{"compound": "reaction Ir(acac)(CO)2* + O* → Ir(CH3C(O)CC(CH3)O)(CO)2* + OH* on Ir(111) precovered with 5.0 O per nm²", "system": "1.61 nm² cell, acac: acetylacetonate", "method": "rev-vdW-DF2", "remark": "this method missed its lab check on clean surfaces' barriers", "activation barrier from reactants adsorbed at infinite separation [eV]": 1.78}
{"compound": "reaction Mo(CH2CHCH2)Cp(CO)2* + H* → Mo(CH2CHCH2)(CO)2* + CpH* on Mo(110)", "method": "optB88-vdW//rev-vdW-DF2", "remark": "the same calculation in rev-vdW-DF2 missed its lab check; only an estimate, as no saddle converged", "activation barrier from reactants adsorbed at infinite separation [eV]": 2.82}
{"compound": "reaction Rh(CH2CHCHCH2)(Cp)* + H* → Rh(CH2CHCHCH2)* + CpH* on Rh(111)", "method": "optB88-vdW//rev-vdW-DF2", "remark": "the same calculation in rev-vdW-DF2 missed its lab check; the saddle is only one stage's, and another may be higher; a lower path, on which other bonds change too, may exist; DFT didn't follow the whole path", "activation barrier from reactants adsorbed at infinite separation [eV]": 1.42}
{"compound": "reaction Ru(cymene)(tmm)* + O* → Ru(cyclo[C(CH(CH3)2)CHCHC(CH2)CHCH])(tmm)* + OH* on Ru(0001)", "system": "cymene: p-cymene, tmm: trimethylenemethane", "method": "optB88-vdW//rev-vdW-DF2", "remark": "the same calculation in rev-vdW-DF2 missed its lab check", "activation barrier from reactants adsorbed at infinite separation [eV]": 1.49}